Simulation summary

## tetragonal praseodymium oxybromide (PrOBr) (P4/nmm)
DFT (r2SCAN) results
mean Bader basin volume (Pr): 18.5 Å³
mean Bader basin volume (O): 13.2 Å³
mean Bader basin volume (Br): 33.2 Å³

## monoclinic iron tetraphosphide (FeP₄) (C2/c)
r²SCAN shifted to the HSE06 gap results
refractive index at 589 nm (along b): 4.43
refractive index at 589 nm (at 3° from a): 4.45
refractive index at 589 nm (nearly perpendicular to the ab plane): 4.72

## trigonal K₃FeAs₂O₆ (P3̄m1)
r²SCAN+U results
largest spin moment within a sphere: 4.04 μB

## Cs2AgFe3F12 (P-1)
r²SCAN+U results
volume: 16.5 Å³/atom

## monoclinic FeSbTe (P2₁/c), Mössbauer hyperfine parameters of 121Sb
DFT (r2SCAN) results
isomer shift against InSb (Sb): -0.47 mm/s
quadrupole coupling (Sb): 14.29 mm/s
field gradient Vzz (Sb): -32.6 ×10²¹ V/m²
field gradient's asymmetry (Sb): 0.70

## rhombohedral Ru₂Rh₄Pd (R3̄m)
DFT (r2SCAN) results
shear modulus: 151 GPa
Young's modulus: 383 GPa
Poisson ratio: 0.27
density: 12.4 g/cm³
hydrostatic bulk modulus: 276 GPa
universal anisotropy index: 0.48

## LaYRhPt (Amm2)
DFT (r2SCAN) results
resistivity times mean free path along worst axis: 23.1 ×10⁻¹⁶ Ω m²

## monoclinic C₈H₈O₁₄P₂Sn₄ (P2₁/c)
r²SCAN+rVV10 shifted to the HSE06 gap results
refractive index at 589 nm (at 24° from a): 1.82
refractive index at 589 nm (along b): 1.85
refractive index at 589 nm (at 27° from c): 1.86

## monoclinic TlLa(SeO₃)₂ (C2/c)
hybrid DFT (HSE06) results
computed least direct gap: 4.93 eV
computed band gap with spin-orbit coupling: 4.81 eV
computed least direct gap with spin-orbit coupling: 4.83 eV

## monoclinic Ra₂P₂S₆ (P2₁/c)
r²SCAN+rVV10 results
distance to the next valence band: 0.00 eV

## monoclinic Ag₃PuF₈ (C2/m)
r²SCAN+U results
computed whole band gap of the insulating spin: 2.70 eV

## TiTa4W5 (P4/mmm)
DFT (r2SCAN) results
unscreened plasma energy of free electrons: 7.16 eV
least unscreened plasma energy over polarisations: 6.49 eV
lowest plasmon: 23.85 eV
plasmonic quality −ε1/ε2 at 633 nm: 0.16
sunlight absorbed by an opaque piece: 35 %
daylight through a 10 nm film: 29 %

## hexagonal TaIrGa (P6̄2m)
DFT (r2SCAN) results
shear modulus: 110 GPa
Young's modulus: 287 GPa
Poisson ratio: 0.30
density: 15.9 g/cm³
hydrostatic bulk modulus: 241 GPa
universal anisotropy index: 0.06

## BiMn(AsO4)2 (I-4m2)
r²SCAN+U results
energy of formation: -1.46 eV/atom

## Ba3CdRu2O9 (P63/mmc)
DFT (r2SCAN) results
volume: 14.6 Å³/atom

## tetragonal Sr₃Zn₂Ga (P4/mmm)
DFT (r2SCAN) results
width of hyperbolic range: 0.00 eV
mean interband ε2 from 800 to 2500 nm: 30

## NbTe2 (R3m)
r²SCAN+rVV10 results
shear modulus: 23.2 GPa
Young's modulus: 56.8 GPa
Poisson ratio: 0.23
density: 6.98 g/cm³
hydrostatic bulk modulus: 29.2 GPa
universal anisotropy index: 1.7
observed: NbTe2 (hexagonal): density = 7.6 g/cm³ (298 K)

## triclinic C₁₆H₄₈Si₈ (P1̄)
r²SCAN+rVV10 results
distance to the next valence band: 0.42 eV

## BiN3S4Cl4 (P-1)
r²SCAN+rVV10 results
distance to the next valence band: 0.00 eV

## monoclinic calcium sulfite (CaSO₃) (P2₁/m)
DFT (r2SCAN) results
electron density of states mass: 1.7 m_e
effective density of conduction states at 300 K: 5.8e+19 per cm³
distance to the next conduction band: 0.19 eV
hole mass: 3.2 m_e
hole density of states mass: 5.5 m_e
effective density of valence states at 300 K: 3.2e+20 per cm³

## tetragonal TiRh₄Zn₂Sn (P4/mmm)
DFT (r2SCAN) results
remark: metallic, and in good metals electrons carry most of the heat
bulk over shear modulus: 3.19
longitudinal sound speed: 5.28 km/s
transverse sound speed: 2.48 km/s
mean sound speed: 2.80 km/s
Debye temperature: 342 K
minimum lattice thermal conductivity: 0.97 W/(m K)

## monoclinic C₁₄H₁₂N₂O₆ (P2₁/c)
r²SCAN+rVV10 results
energy of formation: -0.16 eV/atom

## tetragonal Nb₂Mo₃ (I4/mmm)
DFT (r2SCAN) results
electrons per atom (filled shells, Nb 4d): 4.1
band centre from the Fermi level (filled shells, Nb 4d): -2.22 eV
electrons per atom (filled shells, Mo 4d): 5.2
band centre from the Fermi level (filled shells, Mo 4d): -2.24 eV

## trigonal KCdPuCl₆ (P3̄1c)
r²SCAN+U results
band centre from the valence band top (filled shells, Pu 5f): -0.56 eV
electrons per atom (filled shells, Cl 3p): 5.5
band centre from the valence band top (filled shells, Cl 3p): -2.66 eV